DFT results

At the r2SCAN+D3(BJ) level, zinc-blende ZnS shows a hole eff. mass (directional harmonic avg.) of 0.398 m0. As measured, it has a hole mass of 0.59 m_e (zincblende, 300 K).
At the rev-vdW-DF2 level, Ge$_{4}$SSe$_{3}$ (space group Pm) shows a hole eff. mass (directional harmonic avg.) of 0.571 m0.
According to r2SCAN+rVV10, SnO (space group Pmn21) has a hole eff. mass (directional harmonic avg.) of 0.740 m0.
According to r2SCAN meta-GGA, Ca$_{2}$MoSeO$_{8}$ (space group P2/c) (2 + 2 superlattice) has a hole eff. mass (directional harmonic avg.) of 2.336 m0.
At the rev-vdW-DF2 level, PbO (space group Pmn21) shows a hole eff. mass (directional harmonic avg.) of 2.804 m0.
According to rev-vdW-DF2, PbSnSSe (space group Cm) has a hole eff. mass (directional harmonic avg.) of 0.223 m0.
At the r2SCAN meta-GGA level, KCuC$_{2}$ (space group P4$_{2}$/mmc) (remark: doubtful) shows a hole eff. mass (directional harmonic avg.) of 1.018 m0.
At the HSE06 hybrid DFT level, sodium germanate (space group Cmc2$_{1}$) (remark: doubtful) shows a hole eff. mass (directional harmonic avg.) of 3.314 m0.
According to r2SCAN+D3(BJ), NaCaSb (space group F$\bar{4}$3m) has a hole eff. mass (directional harmonic avg.) of 1.811 m0.
According to HSE06 hybrid DFT, CsSbTe$_{2}$ (space group R3m) (remark: doubtful) has a hole eff. mass (directional harmonic avg.) of 1.329 m0.
According to r2SCAN+D3(BJ), Zn$_{2}$SeS (space group P$\bar{4}$m2) (4 + 4 superlattice) has a hole eff. mass (directional harmonic avg.) of 0.434 m0.
According to r2SCAN meta-GGA, Na$_{2}$Cu$_{2}$BrClI$_{2}$ (space group P3m1) (1 + 1 superlattice) has a hole eff. mass (directional harmonic avg.) of 0.747 m0.
According to HSE06 hybrid DFT, Lu2TaNbO8 (space group P-1) (2 + 2 superlattice) has a hole eff. mass (directional harmonic avg.) of 1.687 m0.
At the r2SCAN meta-GGA level, MgGeSbAs (space group P$\bar{4}$) (2 + 2 superlattice) shows a hole eff. mass (directional harmonic avg.) of 0.161 m0.
At the r2SCAN meta-GGA level, Sc$_{2}$AlGaN$_{4}$ (space group Pm) (1 + 1 superlattice) shows a hole eff. mass (directional harmonic avg.) of 1.549 m0, a VRH shear modulus G of 55.73 GPa, a polycrystalline Young's modulus (Hill) of 150.0 GPa, a max. Γ phonon freq. (computed cell) of 713.9 cm^-1, an optical transition energy (median) of 6.734 eV and a Poisson's ratio (Hill) of 0.346.
According to r2SCAN meta-GGA, Cu2CdGeSe2S2 (space group Fmm2) (1 + 1 superlattice) has a hole eff. mass (directional harmonic avg.) of 0.455 m0.
At the GGA-PBEsol level, CsRbHfF$_{4}$Br$_{2}$ (space group Cm) (1 + 1 superlattice) (remark: doubtful) shows a hole eff. mass (directional harmonic avg.) of 3.574 m0.
According to r2SCAN meta-GGA, InVO4 (space group Cmcm) has a hole eff. mass (directional harmonic avg.) of 1.423 m0.
At the GGA-PBEsol level, Pb$_{2}$CdHgS$_{3}$Se (space group R3m) (1 + 1 superlattice) (remark: doubtful: the gap is so narrow that the bands may be inverted) shows a hole eff. mass (directional harmonic avg.) of 0.412 m0.
At the r2SCAN+D3(BJ) level, Cs$_{2}$LuScTe$_{4}$ (space group R$\bar{3}$m) (2 + 2 superlattice) shows a hole eff. mass (directional harmonic avg.) of 0.342 m0.
At the rev-vdW-DF2 level, TiPt$_{2}$Se$_{3}$S$_{3}$ (space group R$\bar{3}$) (2 + 2 superlattice) shows a hole eff. mass (directional harmonic avg.) of 1.155 m0.
At the GGA-PBEsol level, CuCNSe (space group P6$_{3}$mc) shows a hole eff. mass (directional harmonic avg.) of 0.515 m0.
At the SCAN+rVV10 level, SnGeO$_{4}$ (space group I$\bar{4}$m2) shows a hole eff. mass (directional harmonic avg.) of 2.863 m0.
At the r2SCAN+rVV10 level, SrCaMo$_{2}$O$_{8}$ (space group I$\bar{4}$) (1 + 1 superlattice) shows a hole eff. mass (directional harmonic avg.) of 2.322 m0.